{"formula": "trigonal SnHgS", "sg": "P3m1, trigonal", "xc": "PBEsol", "remark": "doubtful: it relaxed to a cell whose proportions differ from the given one's by over 8%", "bulk modulus [GPa]": 28}
{"formula": "Ru2PtCuAl2", "sg": "Cmmm", "case": "(010) surface, 12.6 Å film", "xc": "mBEEF", "density of states within about 0.2 eV of the Fermi level [states/eV per atom]": 0.824}
{"formula": "monoclinic NiSiO3", "sg": "C2/c, monoclinic", "case": "(0 0 1)-oriented surface, t_film = 9.7 Å", "xc": "PET-OMat-S (machine-learned potential)", "remark": "doubtful: the cells may differ in a second way, such as a distortion that only some of them made, so their differences needn't come from the stated change", "surface energy [J/m2]": 1.12}
{"formula": "rhombohedral Sn3Si13", "sg": "R3m, rhombohedral", "case": "neutral vacant Sn site (site 2 of 3), supercell of 48 atoms, under silicon-rich conditions", "xc": "r2SCAN", "remark": "doubtful", "formation energy [eV]": 3.32}
{"formula": "orthorhombic KCO2H", "sg": "Cmcm, orthorhombic", "case": "(1 0 0)-oriented surface, t_film = 11.7 Å", "xc": "r2SCAN", "surface energy [J/m2]": 0.32}
{"formula": "tetragonal Ti3Te2", "sg": "I4/mmm, tetragonal", "case": "neutral Te-on-Ti antisite defect (9-fold site), 45-site supercell", "xc": "HSE12s", "density of states within about 0.4 eV of the Fermi level [states/eV per atom]": 0.512}
{"formula": "cubic SnBi12O20", "sg": "I23, cubic", "case": "P incorporated on the O sublattice (3-fold site), substitution level 1/20", "xc": "r2SCAN", "substitution energy [eV]": 4.46}
{"formula": "monoclinic SnTi2NbS8", "sg": "C2, monoclinic", "xc": "rev-vdW-DF2", "density of states within about 0.4 eV of the Fermi level [states/eV per atom]": 0.344}